Calculated properties

Crystal  Space group  System  experimental value  Method  Remark  Result
Li_i (intralayer) in free-standing monolayer 2H-WSe2  -  -  -  rev-vdW-DF2  the same atoms are lower as another defect; such values missed their lab check  (-1/0) thermodynamic transition level above the valence band edge 1.07 eV; (-1/0) thermodynamic transition level below the conduction band edge 0.53 eV; ε(0/-1) vs. vacuum -4.25 eV; (-2/-1) thermodynamic transition level above the valence band edge 2.03 eV; (-2/-1) thermodynamic transition level below the conduction band edge -0.43 eV; ε(-1/-2) vs. vacuum -3.29 eV
wurtzite GaN  P63mc  Re on Ga's site, net spin 1 μB at charge +3 and 2 μB at charge +2  -  r²SCAN  this method missed its lab check  (+2/+3) thermodynamic transition level above the valence band edge 0.05 eV; (+2/+3) thermodynamic transition level below the conduction band edge 2.31 eV
bixbyite Y2O3  -  P dopant on an Y site, 24d Wyckoff site with 6 oxygen neighbors, average site–O distance 2.28 Å  -  HSE  the host's gap may be too narrow  (0/+2) thermodynamic transition level above the valence band edge 3.79 eV; (0/+2) thermodynamic transition level below the conduction band edge 1.86 eV
baddeleyite (ZrO2)  -  Mg dopant on a Zr site  -  r2SCAN with HSE06 band edges  the host's gap may be too narrow; the carriers probably lie mostly on the host's atoms  (-2/0) thermodynamic transition level above the valence band edge 1.26 eV; (-2/0) thermodynamic transition level below the conduction band edge 3.95 eV
zinc-blende GaAs  F-43m  interstitial K  -  DD-RSH-CAM + a hydrogenic model with r2SCAN's band mass  a lower state may be missing; spin-orbit coupling matters here, and is left out; this method missed its lab check  (0/+1) thermodynamic transition level above the valence band edge 1.57 eV; (0/+1) thermodynamic transition level below the conduction band edge 0.00 eV
Dy2O3  Ia-3  P dopant on an O site  -  HSE  an unsure finite-size correction; the host's gap may be too narrow; not checked against measurements; 4f levels left out  (+1/+5) thermodynamic transition level above the valence band edge 2.41 eV; (+1/+5) thermodynamic transition level below the conduction band edge 3.07 eV
AlAs  -  Br dopant on an As site  -  HSE  a charge may not be stable  (+1/+2) thermodynamic transition level above the valence band edge 1.63 eV; (+1/+2) thermodynamic transition level below the conduction band edge 0.46 eV; (0/+1) thermodynamic transition level above the valence band edge 1.82 eV; (0/+1) thermodynamic transition level below the conduction band edge 0.27 eV
romarchite (SnO)  -  N in an interstitial position  -  r2SCAN+rVV10 with HSE06 band edges + a hydrogenic model with r2SCAN's band mass  an unsure finite-size correction; a lower state may be missing; this method missed its lab check  (-1/0) thermodynamic transition level above the valence band edge 0.11 eV; (-1/0) thermodynamic transition level below the conduction band edge 0.16 eV
4H-SiC  P6_3mc  Be dopant on a C site, at the k site of C, total magnetic moment 2 μ_B for q = 0 and 1 μ_B for q = -1  SiC (6H, P63mc): defect level above the valence band = 320 meV (for Be, acceptor); SiC (phase not stated): defect level above the valence band = 0.6 eV (3e+17 carriers per cm³, for Be, 100 to 400 K, acceptor, electrical measurements)  DD-r2SCAN  the same atoms are lower as another defect; the spin is unsure  (-1/0) thermodynamic transition level above the valence band edge 1.82 eV; (-1/0) thermodynamic transition level below the conduction band edge 1.68 eV
quartz (SiO2)  P3_221  O self-interstitial, spin magnetic moments of 0 and 1 μB in charge states 0 and -1, respectively  -  HSE  -  (-1/0) thermodynamic transition level above the valence band edge 4.14 eV; (-1/0) thermodynamic transition level below the conduction band edge 3.68 eV
InAs  -  Na in an interstitial position  -  DD-RSH-CAM + a hydrogenic model with r2SCAN's band mass  a lower state may be missing; spin-orbit coupling matters here, and is left out; this method missed its lab check  (0/+1) thermodynamic transition level above the valence band edge 0.53 eV; (0/+1) thermodynamic transition level below the conduction band edge 0.00 eV
trigonal LiNbO3  -  Ga dopant on a Li site  -  HSE  the host's gap is unsure  (+1/+2) thermodynamic transition level above the valence band edge 4.59 eV; (+1/+2) thermodynamic transition level below the conduction band edge 0.64 eV
vacancy of Pt beside a vacancy of Se in free-standing monolayer 1T-PtSe2  -  -  -  dielectric-dependent range-separated hybrid r2SCAN  an unsure charge correction; such values missed their lab check  (+1/+2) thermodynamic transition level above the valence band edge -0.10 eV; (+1/+2) thermodynamic transition level below the conduction band edge 2.58 eV; ε(+2/+1) vs. vacuum -6.55 eV; (-2/-1) thermodynamic transition level above the valence band edge 2.65 eV; (-2/-1) thermodynamic transition level below the conduction band edge -0.18 eV; ε(-1/-2) vs. vacuum -3.79 eV
wurtzite AlN  P63mc  Zr on Al's site, net spin 1 μB at charge 0 and 2 μB at charge -1  -  HSE  -  (-1/0) thermodynamic transition level above the valence band edge 5.23 eV; (-1/0) thermodynamic transition level below the conduction band edge 0.36 eV
N on O's site in amorphous InGaZnO4 of low density (4.75 g/cm³)  -  at an O site originally bonded to Ga at 1.80 Å, Zn at 1.91 Å, Zn at 2.10 Å  -  r²SCAN  a learned potential made the glass; not checked against measurements, and a related check on crystals missed; one site in one model  (-1/+1) thermodynamic transition level above the valence band edge 0.75 eV
tetragonal PbTiO3  P4mm  As in an interstitial position  -  HSE  a lower state may be missing; the host's gap is unsure; this method missed its lab check  (-1/+3) thermodynamic transition level above the valence band edge 2.22 eV; (-1/+3) thermodynamic transition level below the conduction band edge 0.92 eV
B20 RuSi  -  Ti in an interstitial position  -  r2SCAN with HSE06 band edges + a hydrogenic model with r2SCAN's band mass  an unsure finite-size correction; a lower state may be missing; the guest may have taken a host atom's site; spin-orbit coupling matters here, and is left out; less sure for a partly filled d or f shell; a level near a band edge may be too shallow; this method missed its lab check  (+1/+2) thermodynamic transition level above the valence band edge 0.70 eV; (+1/+2) thermodynamic transition level below the conduction band edge 0.05 eV
2H-WS2  -  K dopant on a W site  -  G₀W₀@r2SCAN + r2SCAN+rVV10 relaxation energies  not converged with the cell's size; a lower state may be missing; not checked against measurements  (-2/-1) thermodynamic transition level above the valence band edge 0.80 eV
an adatom of Al on free-standing monolayer 1T-HfS2  -  -  -  r2SCAN+rVV10 + SOC  such values missed their lab check  (+1/+2) thermodynamic transition level above the valence band edge 0.54 eV; (+1/+2) thermodynamic transition level below the conduction band edge 1.02 eV; ε(+2/+1) vs. vacuum -6.10 eV
rhombohedral BaTiO3  R3m  Cu dopant on a Ti site  -  DD-RSH-CAM  less sure for a partly filled d or f shell; this method missed its lab check  (-2/-1) thermodynamic transition level above the valence band edge 0.97 eV; (-2/-1) thermodynamic transition level below the conduction band edge 4.33 eV; (-3/-2) thermodynamic transition level above the valence band edge 4.52 eV; (-3/-2) thermodynamic transition level below the conduction band edge 0.78 eV
C  Fd-3m  substitutional Y dopant  -  HSE  not converged with the cell's size; the host's gap may be too narrow; not checked against measurements  (0/+1) thermodynamic transition level above the valence band edge 1.01 eV; (0/+1) thermodynamic transition level below the conduction band edge 4.29 eV; (-1/0) thermodynamic transition level above the valence band edge 2.36 eV; (-1/0) thermodynamic transition level below the conduction band edge 2.94 eV
YAl3N4  Cm  Co dopant on an Y site, chemically ordered alloy  -  HSE  less sure for a partly filled d or f shell; the host's gap may be too narrow; this method missed its lab check  (0/+1) thermodynamic transition level above the valence band edge 0.58 eV; (0/+1) thermodynamic transition level below the conduction band edge 3.16 eV; (-1/0) thermodynamic transition level above the valence band edge 1.94 eV; (-1/0) thermodynamic transition level below the conduction band edge 1.80 eV
c-BN  -  complex formed by H in an interstitial position and a C dopant on a B site, ground-state configuration in each charge state  -  r²SCAN  not checked against measurements  (-2/0) thermodynamic transition level above the valence band edge 4.91 eV; pressure coefficient of ε(0/-2) − EV 19 meV/GPa; shift per unit pressure of the (0/-2) trap depth measured from the conduction band edge, EC − ET -15 meV/GPa
beta-Ga2O3  C2/m  Zn on Ga's site, in its lowest form at each charge  -  HSE  not checked against measurements  (0/+1) thermodynamic transition level above the valence band edge 0.69 eV; pressure coefficient of ε(+1/0) − EV -15 meV/GPa; shift per unit pressure of the (+1/0) trap depth measured from the conduction band edge, EC − ET 61 meV/GPa